Formula  Symmetry  Theory  Spectral width of the hyperbolic regime [eV]
Ti-W compound TiW  Amm2  DFT (r2SCAN)  0.00
ErNi2Ge2  I4/mmm  DFT (r2SCAN)  0.00
Sc6InS4 (scandium indium sulfide)  Cmcm  DFT (r2SCAN)  0.00
Fe2As (diiron arsenide)  P4/nmm  DFT (r2SCAN)  0.00
Pd4Au3  Immm  DFT (r2SCAN)  0.00
Ca2Pt4ZnSi3 (calcium platinum zinc silicide)  P-4m2  DFT (r2SCAN)  0.00
SnTaS2 (tin tantalum sulfide)  P63/mmc  DFT (r2SCAN)  0.63
Ta2NbWB4 (tantalum niobium tungsten boride)  Amm2  DFT (r2SCAN)  0.00
Cr-Ni compound CrNi7  P4/mmm  DFT (r2SCAN)  0.00
HoRe2  P63/mmc  DFT (r2SCAN)  0.00
Pd3Te4 (palladium telluride)  C2/m  DFT (r2SCAN)  0.00
Y5Tl3  P63/mcm  DFT (r2SCAN)  0.00
α-dicobalt silicide  -  DFT (r2SCAN)  0.00
Mg2Ir5CuB2 (magnesium iridium copper boride)  P4/mbm  DFT (r2SCAN)  0.00
Co5B2P  I4/mcm  DFT (r2SCAN)  0.00
BaPd2Sb2 (barium palladium antimonide)  P4/nmm  DFT (r2SCAN)  0.00